DFT results

Task: estimate the transition-state theory on r2SCAN+rVV10 result for H2 adsorbed on a full inhibitor layer of 1,3-dimethylimidazol-2-ylidene (bound by IMe → C5H7N2* + ½ H2; 3.4 per nm²) on clean TiN(100) surface (1.78 nm² slab cell, gas phase at 10 Pa) (remark: this method missed its lab check on layers' densities and losses).
Answer: log10 of the fractional coverage of physisorbed or chemisorbed intact molecules in equilibrium with the gas at 250 °C, not counting reactions -7.8

Task: estimate the transition-state theory on optB88-vdW//r2SCAN+rVV10 result for isopropoxodimethylaluminium adsorbed on a full inhibitor layer of aniline (bound by aniline → C6H6N* + ½ H2; 2.7 per nm²) on bare tungsten(110) (1.48 nm² slab cell, gas phase at 10 Pa) (remark: not checked against measurements; with estimated vibrations).
Answer: log10 of the fractional coverage of physisorbed or chemisorbed intact molecules in equilibrium with the gas at 250 °C, not counting reactions -2.9